{"compound": "monoclinic YPt2In(100)", "space_group": "P2_1/m", "system": "10.5 Å slab", "method": "MS-B86bl", "computed band gap Eg [eV]": 0.00}
{"compound": "Cd3AsI3", "space_group": "Pm", "method": "r2SCAN meta-GGA", "lattice constant a [Å]": 7.460, "lattice constant b [Å]": 4.560, "lattice parameter c [Å]": 7.839}
{"compound": "β-InSe", "space_group": "P63/mmc", "system": "Co substituting for Se, 6.25% Co", "method": "r²SCAN+rVV10", "lattice constant a [Å]": 4.009, "lattice parameter c [Å]": 16.37, "average distance from the impurity site to the 3 nearest atoms [Å]": 2.736, "relative change in volume per atom [%]": -3.994}
{"compound": "Sc3Pd2Cu", "space_group": "P4/mmm", "method": "PET-MAD-S 1.6 (machine-learned potential)", "volume [Å3/atom]": 17.6}
{"compound": "hexagonal BaPd2Ge(11-20)", "space_group": "P6_3/mmc", "system": "4.4 Å slab", "method": "r2SCAN meta-GGA", "average nearest-neighbor distance [Å]": 2.661, "z_max − z_min of the slab's atomic positions [Å]": 2.340, "min. internuclear distance [Å]": 2.432}
{"compound": "tetragonal hafnium germanate(100)", "space_group": "P-42_1m", "system": "6.9 Å slab", "method": "DFT-LDA", "remark": "doubtful: it includes the strain energy of another functional's geometry", "γ_surf [J m⁻²]": 1.50}
{"compound": "orthorhombic MgNb2S4(001)", "space_group": "Pnnm", "system": "5.0 Å slab", "method": "r²SCAN+rVV10", "γ_surf [J m⁻²]": 1.58}
{"compound": "trigonal Hf2ZrTiN4(11-20)", "space_group": "P3m1", "system": "6.2 Å slab", "method": "r2SCAN meta-GGA", "density of states N(E) averaged over approximately EF ± 0.2 eV [states/eV per atom]": 0.513}
{"compound": "Ba2HgP2", "space_group": "Cmc21", "method": "DFT (PBEsol)", "average electron effective mass [m0]": 0.16}
{"compound": "Pt3Ni4", "space_group": "Immm", "system": "(010) surface, 3.6 Å film", "method": "r2SCAN meta-GGA", "γ_surf [J m⁻²]": 2.26}
{"compound": "InSbO3", "system": "Hg_In center in a sheet, on 1 of 6 sublattice sites", "method": "WC", "electron work function [eV]": 5.30}
{"compound": "hexagonal BaYZn2Ge2", "space_group": "P6_3/mmc", "system": "neutral Ba_Y center, 36 atoms/cell", "method": "r²SCAN+SOC", "density of states N(E) averaged over approximately EF ± 0.4 eV [states/eV per atom]": 0.473}
{"compound": "tetragonal YZr2Ga9", "space_group": "P4/mmm", "system": "Nb_Zr center, on 1 of 4 sublattice sites", "method": "r2SCAN meta-GGA", "density of states N(E) averaged over approximately EF ± 0.4 eV [states/eV per atom]": 0.383}
{"compound": "monoclinic MgLaCu2Si2", "space_group": "C2/m", "system": "Pt_Cu center, on 1 of 8 sublattice sites", "method": "HSEsol", "density of states N(E) averaged over approximately EF ± 0.4 eV [states/eV per atom]": 0.299}
{"compound": "tetragonal Cu2CdSnTe4", "space_group": "I-42m", "system": "Mn_Cd center, on 1 of 4 sublattice sites", "method": "r2SCAN meta-GGA", "total spin magnetic moment of the cell [μB]": 4.999, "maximum local spin moment [μB]": 4.487}
{"compound": "tetragonal BaPtGe3", "space_group": "I4mm", "system": "Pd_Pt center, on 1 of 5 sublattice sites", "method": "optB88-vdW", "density of states N(E) averaged over approximately EF ± 0.4 eV [states/eV per atom]": 0.348}
{"compound": "orthorhombic SmSeO3Cl", "space_group": "Pnma", "method": "MACE-MPA-0+D3(BJ) (machine-learned potential)", "volume [Å3/atom]": 19.2}
{"compound": "cubic NbV4In", "space_group": "F-43m", "system": "neutral v_Nb center, 24-site supercell, all Δμ = 0 relative to the elemental phases", "method": "SCAN+rVV10", "remark": "doubtful: it includes the strain energy of another functional's geometry", "defect formation energy [eV]": 3.41}
{"compound": "monoclinic Co5Al6", "space_group": "C2/m", "system": "Ga_Al center (12-fold site), on 1 of 18 sublattice sites", "method": "r2SCAN meta-GGA", "substitution energy [eV]": 0.43}
{"compound": "monoclinic Mo2Sb3", "space_group": "C2/m", "method": "SCAN", "remark": "doubtful: it includes the strain energy of another functional's geometry", "ΔHf [eV/atom]": 0.01}
{"compound": "Y2NiIn", "system": "(110)-cut slab, film thickness ~7 Å, plane indexed on the ordered lattice, Ga replacing the outermost In atoms", "method": "r2SCAN meta-GGA", "electron work function [eV]": 3.27}
{"compound": "trigonal AuCuSn2(10-10)", "space_group": "P-3m1", "system": "11.0 Å slab", "method": "r²SCAN+SOC", "remark": "doubtful: it includes the strain energy of another functional's geometry", "γ_surf [J m⁻²]": 0.74}
{"compound": "tetragonal SrCa2Ga2", "space_group": "I4/mmm", "system": "La_Sr center, on 1 of 5 sublattice sites", "method": "HSE06 hybrid DFT", "substitution energy [eV]": -0.20}
{"compound": "tetragonal FeRh2Pt9", "space_group": "P4/mmm", "system": "Zn_Fe center, on 1 of 4 sublattice sites", "method": "r2SCAN meta-GGA", "density of states N(E) averaged over approximately EF ± 0.4 eV [states/eV per atom]": 1.161, "near-EF spin polarization [%]": -2.91, "total spin magnetic moment of the cell [μB]": 22.08, "maximum local spin moment [μB]": 3.589}